First-principles data

* AgAlMg2S4 (Pmn21, #31): r²SCAN formation energy -1.29 eV/atom
* AlGa3Ni3 (R3m, #160): r²SCAN formation energy -0.45 eV/atom
* BiHfRh (P63mc, #186): r2SCAN+rVV10 formation energy -0.39 eV/atom
* KO3Sb (Cmcm, #63): r²SCAN formation energy -1.74 eV/atom
* PbNd3Sn3TaO14 (P3121): r²SCAN formation energy -2.71 eV/atom
* As2Ga2SZn (Imm2, #44): r²SCAN formation energy -0.58 eV/atom
* GeKNbO5 (Pna21, #33): r2SCAN+rVV10 formation energy -2.45 eV/atom
* Co3FeNi4 (Amm2, #38): r²SCAN formation energy -0.06 eV/atom
* Mg2HfZr3N6 (C2/m): r²SCAN formation energy -1.72 eV/atom
* Mn3TaO8 (Immm): HSE formation energy -2.05 eV/atom
* Al2MgSi6 (Pm, #6): r²SCAN formation energy 0.10 eV/atom
* GeK2Pt2 (C2221, #20): r²SCAN formation energy -0.41 eV/atom